Simulation summary

bare W(110), reaction [C6H13S]* + HfCl4 → Cl* + [C6H13S]HfCl3 at a full inhibitor layer of hexanethiol (bound by HexSH → C6H13S* + ½ H2; 6.1 per nm²), 1.48 nm² cell; rev-vdW-DF2//r2SCAN+rVV10 (remark: not checked against measurements; a higher saddle may lie on the way; an unconfirmed saddle); ΔE‡ relative to the separated reactants 2.25 eV; ETS − EIS, with the adsorbed state as initial state (IS) 2.45 eV
amorphous SiO₂ film surface with an areal OH density of 4.1/nm², reaction O-H* + MoCp2H2 → O-MoH2(C5H5)* + CpH (MoCp2H2 = bis(cyclopentadienyl)dihydridomolybdenum), 1.45 nm² cell; optB88-vdW//r2SCAN+rVV10 (remark: r2SCAN+rVV10 missed its lab check on barriers; one patch of a glass that a learned potential made; the reference surface relaxed to a lower form; the slab has a lower form); ΔE‡ relative to the separated reactants -0.34 eV
amorphous HfO₂ film surface with an areal OH density of 6.7/nm², reaction O-H* + Hf(MeCp)2Me(OMe) → O-Hf(MeCp)2(OMe)* + CH4 (Hf(MeCp)2Me(OMe) = methoxo(methyl)bis(methylcyclopentadienyl)hafnium) at a full inhibitor layer of butanethiol (bound by BuSH + OH* → C4H9S* + H2O; 3.3 per nm²), less one molecule per cell,, 1.19 nm² cell; r2SCAN+rVV10 (remark: not checked against measurements; one patch of a glass that a learned potential made); ΔE‡ relative to the separated reactants -0.38 eV; ETS − EIS, with the adsorbed state as initial state (IS) 0.53 eV; transition-state destabilization by the inhibitor (positive if raised), inhibited minus uninhibited surface at their respective best sites 0.25 eV; ΔE, separated reactants → adsorbed products -2.51 eV; overall reaction energy, separated reactants to separated products -2.41 eV
bare Ru(0001), reaction [C4H9S]* + HfCp(OMe)3 → OMe* + [C4H9S]Hf(C5H5)(OMe)2 (HfCp(OMe)3 = (cyclopentadienyl)trimethoxohafnium) at a full inhibitor layer of butanethiol (bound by BuSH → C4H9S* + ½ H2; 5.7 per nm²), 1.57 nm² cell; r2SCAN+rVV10 (remark: not checked against measurements; from a constrained structure, not a true saddle); ΔE‡ relative to the separated reactants 5.74 eV; ETS − EIS, with the adsorbed state as initial state (IS) 6.29 eV
amorphous Al₂O₃ film surface with an areal OH density of 7.2/nm², reaction Ru(tmm)(CO)3 → Ru(tmm)(CO)2* + CO (Ru(tmm)(CO)3 = tricarbonyl(trimethylenemethane)ruthenium) at a full inhibitor layer of butylphosphonic acid (bound by BuPO3H2 + OH* → PC4H10O3* + H2O; 5.4 per nm²), 1.11 nm² cell; optB88-vdW//r2SCAN+rVV10 (remark: not checked against measurements; a structure isn't fully relaxed; a surface atom is drawn up, over an unknown barrier; from a constrained structure, not a true saddle; one patch of a glass that a learned potential made; the reference layer relaxed to a lower form; the slab has a lower form); ΔE‡ relative to the separated reactants 15.06 eV; ETS − EIS, with the adsorbed state as initial state (IS) 15.80 eV; transition-state destabilization by the inhibitor (positive if raised), inhibited minus uninhibited surface at their respective best sites 14.49 eV
amorphous Si3N4 with 4.3 NH2 and 4.3 NH per nm², reaction [C8H17O3P]H* + RuO4 → [C8H17O3P]ORuO2(OH)* at a full inhibitor layer of octylphosphonic acid (bound by OctPO3H2 + NH2* → PC8H18O3* + NH3; 4.3 per nm²), 1.16 nm² cell; rev-vdW-DF2//r2SCAN+rVV10 (remark: not checked against measurements; its edge-sharing tetrahedra may be unusually reactive; one patch of a glass that a learned potential made; the slab has a lower form); ΔE‡ relative to the separated reactants 0.68 eV; ETS − EIS, with the adsorbed state as initial state (IS) 0.97 eV; ΔE, separated reactants → adsorbed products -1.19 eV